Computed values

We ran r²SCAN on hexagonal Ba2Rh12Si7 (P-6, hexagonal) and found that its interband ε_2 at 3 eV is 12 and its interband ε_2 at 5 eV is 6.2.

We ran r²SCAN on tetragonal Cu6Ge2Sr (P4/mmm, tetragonal) and found that its interband ε_2 at 0.5 eV is 47, its interband ε_2 at 0.75 eV is 52, its interband ε_2 at 1 eV is 30, its interband ε_2 at 1.25 eV is 25, its interband ε_2 at 1.5 eV is 16 and its interband ε_2 at 2 eV is 15.

When La4Pt3Ga (Pmm2) is calculated with r²SCAN, the interband ε_2 at 3 eV is 11 and the interband ε_2 at 5 eV is 8.5.

We ran r²SCAN on Ta2NbGe6 (C222) and found that its interband ε_2 at 0.5 eV is 40, its interband ε_2 at 0.75 eV is 29, its interband ε_2 at 1 eV is 29, its interband ε_2 at 1.25 eV is 22, its interband ε_2 at 1.5 eV is 19 and its interband ε_2 at 2 eV is 33.